formula  symmetry  system  method  remark  result
WSSe  P63/mmc  random alloy  r2SCAN+rVV10  -  mixing energy 2.4 meV/atom; interaction parameter 0.014 eV per shared site; density 8.38 g/cm³; volume above Vegard's law 0.6 %
Rh₀.₇₄₆Ni₀.₂₅₄  Fm3̄m  chemically disordered alloy  DFT (r2SCAN)  -  mixing energy 35.5 meV/atom; interaction parameter 0.188 eV per shared site; net spin moment 0.48 μB/atom; density 11.63 g/cm³; volume above Vegard's law 1.9 %
In0.756Al0.244Sb  F-43m  random alloy  r2SCAN+rVV10  -  mixing energy 4.5 meV/atom; interaction parameter 0.049 eV per shared site; density 5.38 g/cm³; volume above Vegard's law -0.2 %
Ge₀.₃₇₅Ni₀.₆₂₅O  Fm3̄m  chemically disordered alloy  r2SCAN+U  The cell didn't keep the structure that is given, since its atoms moved up to 1.1 Å from their sites and it was strained by 5%, so its values are those of a distorted form  mixing energy -64.2 meV/atom; interaction parameter -0.548 eV per shared site; density 5.84 g/cm³; volume above Vegard's law 8.1 %
Ti0.875Hf0.125O2  Pbca  random alloy  DFT (r2SCAN)  -  mixing energy 9.2 meV/atom; interaction parameter 0.253 eV per shared site; density 4.84 g/cm³; volume above Vegard's law 0.1 %
Pd₀.₂₅Ge₀.₇₅S  Pnma  chemically disordered alloy  r2SCAN+rVV10  The cell didn't keep the structure that is given, since its atoms moved up to 1.0 Å from their sites, so its values are those of a distorted form  mixing energy 54.5 meV/atom; interaction parameter 0.581 eV per shared site; density 4.73 g/cm³; volume above Vegard's law 1.0 %
TaVO₅  C2/c  chemically disordered alloy  DFT (r2SCAN)  -  mixing energy 18.6 meV/atom; interaction parameter 0.260 eV per shared site; density 6.63 g/cm³; volume above Vegard's law 0.9 %
Hf2Ge0.25Si0.75  I4/mcm  random alloy  DFT (r2SCAN)  -  mixing energy 0.7 meV/atom; interaction parameter 0.010 eV per shared site; density 11.73 g/cm³; volume above Vegard's law 0.0 %
CdS₀.₁₁₄Se₀.₈₈₆  F4̄3m  chemically disordered alloy  r2SCAN+rVV10  -  mixing energy 1.5 meV/atom; interaction parameter 0.029 eV per shared site; density 5.52 g/cm³; volume above Vegard's law 0.0 %
Ga0.208Al1.792O3  R-3c  random alloy  DFT (r2SCAN)  -  mixing energy 4.8 meV/atom; interaction parameter 0.128 eV per shared site; density 4.27 g/cm³; volume above Vegard's law 0.1 %
Hf0.857Pt0.143Se2  P-3m1  random alloy  r2SCAN+rVV10  -  mixing energy 31.5 meV/atom; interaction parameter 0.772 eV per shared site; net spin moment 0.00 μB/atom; density 7.55 g/cm³; volume above Vegard's law 0.8 %
As₂Te₀.₇₂₂Se₂.₂₇₈  C2/m  chemically disordered alloy  r2SCAN+rVV10  -  mixing energy 7.4 meV/atom; interaction parameter 0.068 eV per shared site; density 5.47 g/cm³; volume above Vegard's law 0.9 %
Zr2.5Y2.5Si3  P63/mcm  random alloy  DFT (r2SCAN)  -  mixing energy 82.1 meV/atom; interaction parameter 0.525 eV per shared site; density 5.11 g/cm³; volume above Vegard's law -0.9 %
V₀.₂₅Sc₀.₇₅Ni₂Sn  Fm3̄m  chemically disordered alloy  DFT (r2SCAN)  -  mixing energy -13.7 meV/atom; interaction parameter -0.293 eV per shared site; net spin moment 0.00 μB/atom; density 8.00 g/cm³; volume above Vegard's law 0.2 %
Mn₀.₁₂₅Zr₀.₈₇₅O₂  P2₁/c  chemically disordered alloy  DFT (r2SCAN)  -  mixing energy 40.6 meV/atom; interaction parameter 1.113 eV per shared site; net spin moment 0.00 μB/atom; density 5.70 g/cm³; volume above Vegard's law 0.7 %
Er₀.₅Gd₀.₅PdSi  Pmmn  chemically disordered alloy  DFT (r2SCAN)  -  mixing energy 3.2 meV/atom; interaction parameter 0.038 eV per shared site; density 8.80 g/cm³; volume above Vegard's law 0.0 %